Calculated properties

gaseous FeOBr2⁺, sextet, rearranged, cation of: dibromooxoiron / ωB97X-D3(BJ) / zero-point energy: 0.122 eV
gaseous TiCl4(AsH3), name: (arsine)tetrachlorotitanium / ωB97X-D3(BJ) / zero-point energy: 0.843 eV